1. zinc-blende BeS (space group F-43m), Sn substituting for S, 1 in 16: r2SCAN net spin moment of the cell 1.998 μB, largest spin moment on one atom 0.603 μB
2. In3Ga3As2Sb4 (space group #156), cadmium-on-indium substitution (CdIn) (site 1 of 3), 1 in every 9 substituted: LDA (remark: doubtful) net spin moment of the cell 0.334 μB, largest spin moment on one atom 0.033 μB
3. MgAl2O4 spinel, nickel-on-magnesium substitution (NiMg), 1 in every 8 substituted: r2SCAN+rVV10 net spin moment of the cell 2 μB, largest spin moment on one atom 1.617 μB
4. Ca3AsP2 (space group #189), neutral calcium-on-arsenic antisite defect (CaAs), 36-atom supercell: r2SCAN (remark: doubtful) net spin moment of the cell 0.000 μB, largest spin moment on one atom 0.000 μB
5. Rb2CaZnF6 (space group #225), neutral interstitial fluorine (F(i)), 40-atom supercell: PBEsol net spin moment of the cell 1 μB, largest spin moment on one atom 0.466 μB
6. dolomite-type CaCoC2O6, nitrogen-on-oxygen substitution (NO), 1 in every 24 substituted: PBEsol net spin moment of the cell 13 μB, largest spin moment on one atom 2.611 μB
7. cubic ZnSe, carbon-on-selenium substitution (CSe), with 6.25% carbon: PBEsol (remark: doubtful: the moment doesn't fit the electron count, so bands are partly filled on this k-mesh) net spin moment of the cell 0.590 μB, largest spin moment on one atom 0.132 μB
8. InGa6AlN8 (space group #216), neutral missing nitrogen atom (VN) (next to 3 Ga and 1 In), 32-atom supercell: HSE06 (remark: doubtful) net spin moment of the cell 0.500 μB, largest spin moment on one atom 0.070 μB
9. Ba3As2O8 (space group #166), phosphorus-on-oxygen substitution (PO) (2-fold site), 1 in every 16 substituted: r2SCAN net spin moment of the cell 1 μB
10. MnCrAlO4 spinel (space group #74), neutral missing manganese atom (VMn), 28-atom supercell: MVS (remark: doubtful: the moment doesn't fit the electron count, so bands are partly filled on this k-mesh) net spin moment of the cell 4.399 μB, largest spin moment on one atom 4.459 μB
11. antiperovskite Cr3PtN, boron-on-nitrogen substitution (BN), 1 in every 8 substituted: PBEsol (remark: doubtful: the cells may be in different spin or electronic states, so their differences needn't come from the stated change) net spin moment of the cell 0.204 μB
12. BaCaCuBiO5 (space group #99), chlorine-on-oxygen substitution (ClO) (4-fold site), 1 in every 20 substituted: HSE06 (remark: doubtful) net spin moment of the cell 0.498 μB, largest spin moment on one atom 0.676 μB
13. Mg2ScNbO6 (space group R3), Sn substituting for Nb, 1 in 4: r2SCAN+D3(BJ) net spin moment of the cell 1 μB, largest spin moment on one atom 0.118 μB
14. Ti2MnF9 (space group #164), zirconium-on-titanium substitution (ZrTi), with 25% zirconium: r2SCAN+rVV10 net spin moment of the cell 12 μB, largest spin moment on one atom 4.391 μB
15. Ba4CoTaO8 (space group #65), potassium-on-barium substitution (KBa) (site 2 of 2), 1 in every 12 substituted: PBEsol net spin moment of the cell 1 μB, largest spin moment on one atom 0.224 μB
16. KRhTe2 (space group #164), ruthenium-on-rhodium substitution (RuRh), 1 in every 9 substituted: PBEsol net spin moment of the cell 0.977 μB, largest spin moment on one atom 0.301 μB
17. chalcopyrite MgSiP2 (space group I-42d), Na substituting for Mg, 1 in 16: BEEF-vdW (remark: doubtful: the moment doesn't fit the electron count, so bands are partly filled on this k-mesh) net spin moment of the cell 0.744 μB, largest spin moment on one atom 0.059 μB
18. ScNiAlO4 (space group #74), neutral missing nickel atom (VNi), 28-atom supercell: PBEsol (remark: not the ground state) net spin moment of the cell 4 μB, largest spin moment on one atom 1.471 μB
19. NaCaCrH6 (space group #216), manganese-on-chromium substitution (MnCr), 1 in every 4 substituted: r2SCAN net spin moment of the cell 11 μB, largest spin moment on one atom 2.181 μB
20. Rb2KVOF5 (space group I4mm), Ba substituting for Rb, 1 in 6: PBEsol net spin moment of the cell 4 μB, largest spin moment on one atom 1.374 μB
21. Sc7AlN8 (space group #47), neutral missing scandium atom (VSc) (site 2 of 4), 32-atom supercell: r2SCAN (remark: doubtful: the moment doesn't fit the electron count, so bands are partly filled on this k-mesh) net spin moment of the cell 1.855 μB, largest spin moment on one atom 0.306 μB
22. wolframite-type MgWO4 (space group P2/c), As substituting for W, 1 in 8: PBEsol net spin moment of the cell 1 μB, largest spin moment on one atom 0.287 μB
23. In7AlPAs7 (space group #25), neutral missing arsenic atom (VAs) (site 2 of 7), 32-atom supercell: PBEsol (remark: doubtful) net spin moment of the cell 0.373 μB, largest spin moment on one atom 0.031 μB
24. BaFeS2O8 (space group #147), neutral copper in an interstitial position (Cu(i)), 36-atom supercell: r2SCAN net spin moment of the cell 11 μB, largest spin moment on one atom 3.326 μB
25. K2TlAsCl6 (space group #146), strontium-on-potassium substitution (SrK) (site 1 of 2), 1 in every 6 substituted: LDA net spin moment of the cell 1 μB, largest spin moment on one atom 0.594 μB
26. Mn2AlSi (space group #123), neutral missing manganese atom (VMn), 32-atom supercell: r2SCAN (remark: doubtful: the cells may be in different spin or electronic states, so their differences needn't come from the stated change) net spin moment of the cell 23.51 μB, largest spin moment on one atom 2.885 μB
27. Mg3V2O8 (space group #166), hydrogen-on-oxygen substitution (H(O)) (3-fold site), 1 in every 32 substituted: HLE17 net spin moment of the cell 0.999 μB, largest spin moment on one atom 1.064 μB
28. Na2Li2SrP2 (space group R-3m), neutral P vacancy, 49-atom cell: r2SCAN+rVV10 (remark: doubtful) net spin moment of the cell 0.250 μB, largest spin moment on one atom 0.009 μB
29. Y2Fe3Al (space group R-3m), neutral Y vacancy, 24-atom cell: HSE06 (remark: doubtful) net spin moment of the cell 27.38 μB
30. CsAlTe2 (space group #140), germanium-on-aluminum substitution (GeAl), 1 in every 8 substituted: WC net spin moment of the cell 0.930 μB, largest spin moment on one atom 0.186 μB
31. LiNbO3-type ZnGeO3 (space group #161), rhodium-on-germanium substitution (RhGe), with 25% rhodium: TASK net spin moment of the cell 0.999 μB, largest spin moment on one atom 0.560 μB
32. bixbyite In2O3 (space group #206), manganese-on-indium substitution (MnIn) (site 1 of 2), 1 in every 16 substituted: r2SCAN+rVV10 net spin moment of the cell 4 μB, largest spin moment on one atom 3.536 μB